{"compound": "orthorhombic Ti₃Ru", "space_group": "Cmcm", "system": "(010) slab, 4.4-Å-thick slab", "method": "HSE12s", "work function [eV]": 4.25}
{"compound": "trigonal La₃Rh₉B₂Ge", "space_group": "P3̄m1", "system": "neutral vacancy on the La sublattice (V_La) (site 2 of 2), 30 atoms/cell", "method": "HSE12s", "density of states within about 0.4 eV of the Fermi level [states/eV per atom]": 0.496}
{"compound": "orthorhombic Co₂C", "space_group": "Pnnm", "system": "(001) slab, 5.7-Å-thick slab", "method": "PBEsol", "surface energy [J/m²]": 3.07}
{"compound": "NbMo₂Se₄Te₂", "system": "neutral vacancy on the Mo sublattice (V_Mo) (next to 6 Se) in a sheet, 27 atoms/cell", "method": "r2SCAN+SOC", "density of states within about 0.4 eV of the Fermi level [states/eV per atom]": 0.476}
{"compound": "Hf2Zr2N3", "space_group": "P-1", "system": "neutral N vacancy (next to 2 Hf and 4 Zr), 28-atom cell", "method": "r2SCAN+SOC", "density of states within about 0.4 eV of the Fermi level [states/eV per atom]": 0.379}
{"compound": "IrAs3", "space_group": "Im-3", "system": "Sb substituting for As, 1 in 24", "method": "HSE06", "computed widest gap near the Fermi level [eV]": 0.751, "computed gap between filled and empty levels [eV]": 0.751}
{"compound": "tetragonal Sc₃Ru₄Si", "space_group": "P4/mmm", "system": "neutral antisite Ru on the Si sublattice (Ru_Si), 32-atom supercell, referenced to the pure elements", "method": "PET-OMAD-S (machine-learned potential)", "defect formation energy [eV]": 2.48}
{"compound": "tetragonal CdInAlSe₄", "space_group": "I4̄", "system": "P dopant on a Se site (P_Se), on 1 of 20 sublattice sites", "method": "r2SCAN+D3(BJ)", "remark": "doubtful: it includes the strain energy of another functional's geometry", "substitution energy [eV]": 2.07}